First-principles data

crystal & symmetry & case & functional & −ΔE_rxn for H2O uptake [eV per molecule] & relative mass taken up as H2O in the first step [%] & −ΔE_rxn for O2 uptake [eV per molecule] & relative mass taken up as O2 in the first step [%] \\
\hline
Cs3Rb4GdO5 & P1, no. 1 & species: H2O O2 & r²SCAN & 2.78 & 2.8 & 2.64 & 2.5 \\